{"formula": "Sr2ZnSbP", "sg": "P21/m, no. 11", "case": "electrons in the conduction band", "xc": "r²SCAN with spin–orbit coupling", "remark": "The undoped crystal's own electrons and holes change the coefficient by 10 μV/K or more up to 10¹⁸ per cm³ at 600 K and up to 10¹⁹ at 900 K, and the second set's often at heavier doping and lower temperature too. Those values, of which some even have their sign reversed, hang on the gap, and on giving electrons and holes the same relaxation time. r2SCAN usually makes a gap too narrow. HSE06 gives these bands a gap of 0.97 eV", "S (900 K, doping 1e+18 cm⁻³) [μV K⁻¹]": 61, "S (900 K, doping 1e+19 cm⁻³) [μV K⁻¹]": -434, "S (900 K, doping 1e+20 cm⁻³) [μV K⁻¹]": -308, "S (900 K, doping 1e+21 cm⁻³) [μV K⁻¹]": -129}
{"formula": "K5CuPoO2", "sg": "P4/mmm, no. 123", "case": "absolute temperature 300 K", "xc": "r²SCAN+rVV10", "third- to second-order force ratio F3/F2 in percent at classical thermal displacements": 26, "four-phonon percentage of the total scattering rate of heat-carrying phonons": 15, "coherence contribution to lattice thermal conductivity in percent": 9}